Simulation summary

When Ca on Al's site in Al4Ca (I4/mmm) (site of multiplicity 4 and symmetry 4mm) is calculated with PBEsol + dilute-defect thermodynamics with r²SCAN vibrations (remark: not checked against measurements), the log10 of the equilibrium defect site fraction (per lattice site) at 400 °C, on-stoichiometry is -22.8, the log10 c_eq (per lattice site) at 400 °C, Al-rich by 0.2 at.% is -25.0 and the log10 c_eq (per lattice site) at 400 °C, Ca-rich by 0.2 at.% is -12.0.
When Vac_{Si} in tantalum disilicide (TaSi2) (P6_222, #180) is calculated with RPBE + dilute-defect thermodynamics with r²SCAN vibrations (remark: the same calculation in r2SCAN missed its lab check on diffusion in compounds), the log10 of the equilibrium defect site fraction (per lattice site) at 400 °C, on-stoichiometry is -12.8, the log10 c_eq (per lattice site) at 400 °C, Si-rich by 0.2 at.% is -18.1 and the log10 c_eq (per lattice site) at 400 °C, Ta-rich by 0.2 at.% is -6.6.
We ran r²SCAN + dilute-defect thermodynamics with r²SCAN vibrations on interstitial Re in Al6Re (Cmcm) (Re-Al dumbbell on Al's site, oriented about ⟨-112⟩) (remark: not checked against measurements) and found that its log10 of the equilibrium defect site fraction (per lattice site) at 400 °C, on-stoichiometry is -17.8, its log10 c_eq (per lattice site) at 400 °C, Al-rich by 0.2 at.% is -24.8 and its log10 c_eq (per lattice site) at 400 °C, Re-rich by 0.2 at.% is -9.5.
We ran RPBE + dilute-defect thermodynamics with r²SCAN vibrations on Al_{Nb} in niobium trialuminide (Al3Nb) (I4/mmm, #139) (Al3Ti-type structure) (remark: not checked against measurements) and found that its log10 of the equilibrium defect site fraction (per lattice site) at 400 °C, on-stoichiometry is -17.6, its log10 c_eq (per lattice site) at 400 °C, Al-rich by 0.2 at.% is -5.7 and its log10 c_eq (per lattice site) at 400 °C, Nb-rich by 0.2 at.% is -26.6.
When Ru_{i} in ruthenium monosilicide (RuSi) (Pm-3m, #221) (near-⟨110⟩ Ru-Ru split interstitial on the Ru site) is calculated with PBEsol + dilute-defect thermodynamics with r²SCAN vibrations (remark: not checked against measurements), the log10 of the equilibrium defect site fraction (per lattice site) at 400 °C, on-stoichiometry is -53.6, the log10 c_eq (per lattice site) at 400 °C, Ru-rich by 0.2 at.% is -50.4 and the log10 c_eq (per lattice site) at 400 °C, Si-rich by 0.2 at.% is -56.9.
When Y_{Al} in Al2Y (Fd-3m, #227) is calculated with RPBE + dilute-defect thermodynamics with r²SCAN vibrations (remark: not checked against measurements), the log10 of the equilibrium defect site fraction (per lattice site) at 400 °C, on-stoichiometry is -11.0, the log10 c_eq (per lattice site) at 400 °C, Al-rich by 0.2 at.% is -19.1 and the log10 c_eq (per lattice site) at 400 °C, Y-rich by 0.2 at.% is -2.7.
We ran r²SCAN + dilute-defect thermodynamics with r²SCAN vibrations on Vac_{Al} in Al2Ti (Cmmm, #65) (site of multiplicity 2 and symmetry mmm, lowest such form found, with the a axis shorter than b) (remark: this method missed its lab check on diffusion in compounds; uses lower magnetic states in which it wasn't relaxed) and found that its log10 of the equilibrium defect site fraction (per lattice site) at 400 °C, on-stoichiometry is -13.4, its log10 c_eq (per lattice site) at 400 °C, Al-rich by 0.2 at.% is -15.4 and its log10 c_eq (per lattice site) at 400 °C, Ti-rich by 0.2 at.% is -11.5.
When Vac_{Ni} in nickel monoaluminide (NiAl) (Pm-3m, #221) is calculated with PBEsol + dilute-defect thermodynamics with r²SCAN vibrations (remark: the same calculation in r2SCAN missed its lab check on diffusion in compounds), the log10 of the equilibrium defect site fraction (per lattice site) at 400 °C, on-stoichiometry is -5.3, the log10 c_eq (per lattice site) at 400 °C, Al-rich by 0.2 at.% is -2.4 and the log10 c_eq (per lattice site) at 400 °C, Ni-rich by 0.2 at.% is -6.8.
When Rh_{i} in elemental rhodium (Rh) (Fm-3m, #225) (most favourable hollow-site position identified, excluding dumbbell configurations) is calculated with RPBE + dilute-defect thermodynamics with r²SCAN vibrations (remark: not checked against measurements), the log10 of the equilibrium defect concentration per lattice site at 400 °C is -36.0.
We ran r²SCAN + dilute-defect thermodynamics with r²SCAN vibrations on Mo_{Al} in Al5Mo (R-3c, #167) (site symmetry 3., multiplicity 12) (remark: not checked against measurements) and found that its log10 of the equilibrium defect site fraction (per lattice site) at 400 °C, on-stoichiometry is -16.3, its log10 c_eq (per lattice site) at 400 °C, Al-rich by 0.2 at.% is -20.8 and its log10 c_eq (per lattice site) at 400 °C, Mo-rich by 0.2 at.% is -2.9.
When interstitial Al in RhAl (Pm-3m) (Al-Al dumbbell on Al's site, oriented about ⟨01-1⟩) is calculated with r²SCAN + dilute-defect thermodynamics with r²SCAN vibrations (remark: not checked against measurements), the log10 of the equilibrium defect site fraction (per lattice site) at 400 °C, on-stoichiometry is -54.2, the log10 c_eq (per lattice site) at 400 °C, Al-rich by 0.2 at.% is -48.9 and the log10 c_eq (per lattice site) at 400 °C, Rh-rich by 0.2 at.% is -59.5.
When Vac_{Si} in nickel disilicide (NiSi2) (Fm-3m, #225) is calculated with r²SCAN + dilute-defect thermodynamics with r²SCAN vibrations (remark: this method missed its lab check on diffusion in compounds; which defect holds an off-stoichiometry is unsure), the log10 of the equilibrium defect site fraction (per lattice site) at 400 °C, on-stoichiometry is -4.5, the log10 c_eq (per lattice site) at 400 °C, Ni-rich by 0.2 at.% is -3.0 and the log10 c_eq (per lattice site) at 400 °C, Si-rich by 0.2 at.% is -5.6.
We ran PBEsol + dilute-defect thermodynamics with r²SCAN vibrations on Cu_{i} in copper (Cu) (Fm-3m, #225) (near-⟨100⟩ Cu-Cu split interstitial on the Cu site) (remark: not checked against measurements) and found that its log10 of the equilibrium defect concentration per lattice site at 400 °C is -21.0.
We ran r²SCAN + dilute-defect thermodynamics with r²SCAN vibrations on interstitial Al in HfAl (Cmcm) (in an open site, not as a dumbbell, lowest such form found) (remark: not checked against measurements) and found that its log10 of the equilibrium defect site fraction (per lattice site) at 400 °C, on-stoichiometry is -23.4, its log10 c_eq (per lattice site) at 400 °C, Al-rich by 0.2 at.% is -19.9 and its log10 c_eq (per lattice site) at 400 °C, Hf-rich by 0.2 at.% is -26.8.
When Al_{i} in Al2Sc (Fd-3m, #227) ((Al-Al)_Al dumbbell interstitial, ~⟨01-1⟩ orientation) is calculated with PBEsol + dilute-defect thermodynamics with r²SCAN vibrations (remark: not checked against measurements), the log10 of the equilibrium defect site fraction (per lattice site) at 400 °C, on-stoichiometry is -25.2, the log10 c_eq (per lattice site) at 400 °C, Al-rich by 0.2 at.% is -22.9 and the log10 c_eq (per lattice site) at 400 °C, Sc-rich by 0.2 at.% is -27.5.
We ran RPBE + dilute-defect thermodynamics with r²SCAN vibrations on Vac_{Au} in AuAl (P2_1/m, #11) (β = 92° cell setting, Wyckoff site with 2 equivalent positions per conventional cell, site symmetry m, lowest among such forms found) (remark: the same calculation in r2SCAN missed its lab check on diffusion in compounds) and found that its log10 of the equilibrium defect site fraction (per lattice site) at 400 °C, on-stoichiometry is -5.3, its log10 c_eq (per lattice site) at 400 °C, Al-rich by 0.2 at.% is -4.0 and its log10 c_eq (per lattice site) at 400 °C, Au-rich by 0.2 at.% is -7.3.
We ran r²SCAN + dilute-defect thermodynamics with r²SCAN vibrations on Si_{i} in calcium disilicide (CaSi2) (R-3m, #166) (most favourable hollow-site position identified, excluding dumbbell configurations) (remark: not checked against measurements) and found that its log10 of the equilibrium defect site fraction (per lattice site) at 400 °C, on-stoichiometry is -16.1, its log10 c_eq (per lattice site) at 400 °C, Ca-rich by 0.2 at.% is -20.6 and its log10 c_eq (per lattice site) at 400 °C, Si-rich by 0.2 at.% is -13.9.
We ran PBEsol + dilute-defect thermodynamics with r²SCAN vibrations on Vac_{W} in pentatungsten trisilicide (W5Si3) (I4/mcm, #140) (Wyckoff site with multiplicity 16 and point symmetry m..) (remark: the same calculation in r2SCAN missed its lab check on diffusion in compounds) and found that its log10 of the equilibrium defect site fraction (per lattice site) at 400 °C, on-stoichiometry is -10.9, its log10 c_eq (per lattice site) at 400 °C, Si-rich by 0.2 at.% is -8.7 and its log10 c_eq (per lattice site) at 400 °C, W-rich by 0.2 at.% is -12.0.
When Sc_{Al} in scandium trialuminide (Al3Sc) (Pm-3m, #221) is calculated with PBEsol + dilute-defect thermodynamics with r²SCAN vibrations (remark: not checked against measurements), the log10 of the equilibrium defect site fraction (per lattice site) at 400 °C, on-stoichiometry is -11.1, the log10 c_eq (per lattice site) at 400 °C, Al-rich by 0.2 at.% is -20.3 and the log10 c_eq (per lattice site) at 400 °C, Sc-rich by 0.2 at.% is -2.7.
We ran r²SCAN + dilute-defect thermodynamics with r²SCAN vibrations on Vac_{Ni} in Ni2Al3 (P-3m1, #164) (remark: this method missed its lab check on diffusion in compounds) and found that its log10 of the equilibrium defect site fraction (per lattice site) at 400 °C, on-stoichiometry is -6.4, its log10 c_eq (per lattice site) at 400 °C, Al-rich by 0.2 at.% is -5.2 and its log10 c_eq (per lattice site) at 400 °C, Ni-rich by 0.2 at.% is -8.1.
When Vac_{Ni} in trinickel silicide (Ni3Si) (Pm-3m, #221) is calculated with r²SCAN + dilute-defect thermodynamics with r²SCAN vibrations (remark: this method missed its lab check on diffusion in compounds; uses lower magnetic states in which it wasn't relaxed), the log10 of the equilibrium defect site fraction (per lattice site) at 400 °C, on-stoichiometry is -10.5, the log10 c_eq (per lattice site) at 400 °C, Ni-rich by 0.2 at.% is -11.5 and the log10 c_eq (per lattice site) at 400 °C, Si-rich by 0.2 at.% is -9.4.
When Al on Pt's site paired with interstitial Pt in PtAl (P2_13, #198) (most stable configuration found) is calculated with RPBE + dilute-defect thermodynamics with r²SCAN vibrations (remark: not checked against measurements), the log10 of the equilibrium defect site fraction (per lattice site) at 400 °C, on-stoichiometry is -27.6, the log10 c_eq (per lattice site) at 400 °C, Al-rich by 0.2 at.% is -21.9 and the log10 c_eq (per lattice site) at 400 °C, Pt-rich by 0.2 at.% is -31.4.
We ran RPBE + dilute-defect thermodynamics with r²SCAN vibrations on Cu_{i} in Cu3Al (Pmmn, #59) ((Cu-Cu)_Cu split interstitial, axis close to ⟨10-1⟩, lattice parameter a smaller than b) (remark: not checked against measurements) and found that its log10 of the equilibrium defect site fraction (per lattice site) at 400 °C, on-stoichiometry is -17.5, its log10 c_eq (per lattice site) at 400 °C, Al-rich by 0.2 at.% is -17.6 and its log10 c_eq (per lattice site) at 400 °C, Cu-rich by 0.2 at.% is -17.5.
When Al_{i} in Al3Hf (I4/mmm, #139) ((Al-Al)_Al dumbbell interstitial, ~⟨001⟩ orientation, D0₂₂ lattice) is calculated with r²SCAN + dilute-defect thermodynamics with r²SCAN vibrations (remark: not checked against measurements), the log10 of the equilibrium defect site fraction (per lattice site) at 400 °C, on-stoichiometry is -7.5, the log10 c_eq (per lattice site) at 400 °C, Al-rich by 0.2 at.% is -4.2 and the log10 c_eq (per lattice site) at 400 °C, Hf-rich by 0.2 at.% is -8.8.